Calculated properties

1. intact Al–O bond close to the Al2O3/Ge(001) interface, 0.9 Å into the amorphous Al2O3 from interface 1, the upper (001) face of Ge against Al2O3, total charge 0, reaction: Al-O + H2O → Al-OH + H-O: r2SCAN+rVV10 (remark: one path at one site in one model; an end point may not be fully relaxed; the path dips below its start; not checked against measurements) energy of the initial state relative to the neutral site alone and H2O in the gas -0.62 eV
2. regular Si–O bond near the SiO2/4H-SiC interface on the polar faces, model 4, 1.4 Å into the amorphous SiO2 from interface 1, the Si face, (0001), of 4H-SiC against SiO2, total charge 0, reaction: Si-O + H2O → Si-OH + H-O: r2SCAN+rVV10 (remark: one path at one site in one model; not checked against measurements) energy of the initial state relative to the neutral site alone and H2O in the gas -0.42 eV, energy of the transition state relative to the neutral site alone and H2O in the gas 1.02 eV, energy of the final state relative to the neutral site alone and H2O in the gas 0.39 eV
3. O vacancy close to the Ge(001)/GeO2 interface, 2.1 Å into the amorphous GeO2 from interface 1, total charge 0, reaction: Ge-Ge + H2O → Ge-OH + H-Ge: HISS (remark: one path at one site in one model; not checked against measurements) energy of the initial state relative to the neutral site alone and H2O in the gas 0.15 eV, energy of the final state relative to the neutral site alone and H2O in the gas 1.00 eV
4. O vacancy near the interface of SiO2 on a Si0.75Ge0.25(001) layer strained to the Si lattice, 0.9 Å into the Si0.75Ge0.25 from interface 1, total charge 0, reaction: Si-Si + H2O → Si-OH + H-Si: r2SCAN+rVV10 (remark: one path at one site in one model; the bonds that change differ from those named; the reactants have a lower arrangement; not checked against measurements) energy of the initial state relative to the neutral site alone and H2O in the gas -0.32 eV